Simulation summary

- bare monoclinic HfO2(001), Si atom (in Cl4Si2; bonded to 2 Cl and Si, and to O of the surface; one of 2 alike) of reacted Si2Cl6 (split into Cl4Si2 (on O) and 2 × Cl (on Hf)), coverage 0.95 per nm²: r2SCAN on r2SCAN+rVV10 geometries (remark: the surface is metastable, as it has a lower form; other products may be lower) Q_Bader of Si (ground state) 2.40 e, Q_Bader of Si (final state, incl. core-hole charge) 1.70 e, increase in the adsorbate's Bader electron population with the core hole (an overestimate of the charge transfer) 0.30, initial-state ΔBE(Si 2p3/2) range across like atoms (max − min) 0.27 eV
- 4H-SiC (P63mc), Mg on Si's site next to a vacancy of C, 4H polytype, charge -2, on the C site with 4 Si at 1.88 to 1.90 Å and the Si site with 4 C at 1.88 to 1.89 Å, atom: Si with 3 C at 1.90 to 1.93 Å, 1.9 Å from the defect: r2SCAN (remark: the vacancy's electrons may be shared out unevenly) QTAIM atomic charge of Si in the ground state 1.56 e, shift in the QTAIM atomic charge of Si from its value in the defect-free crystal -1.17 e
- Si(100)-(2×1):F with F–Si–Si–F dimers, surface Si atom (bonded to 3 Si, and to N of the adsorbate; 1.4 Å below the adsorbate-free surface's top heavy atom; one of 2 alike) beside reacted Zr(NMe2)4 (split into C4H12F2N2Zr (with F2 from the slab, with no bond to the surface) and 2 × C2H6N (on Si)), adsorbate coverage of 0.85 per nm²: r2SCAN on r2SCAN+rVV10 geometries (remark: other products may be lower) Q_Bader of Si (ground state) 0.90 e, Q_Bader of Si (final state, incl. core-hole charge) -0.32 e